First-principles data

vdW-DF-C09 run on ordered Ga0.5Al0.5Se (I4/mcm, no. 140) (remark: doubtful: it includes the strain energy of another functional's geometry) finished: ΔEf = -0.67 eV per atom
r2SCAN+rVV10 run on ZnSnSSe (P63mc), +1% biaxial strain in the (0001) plane finished: volume = 26.5 Å³ per atom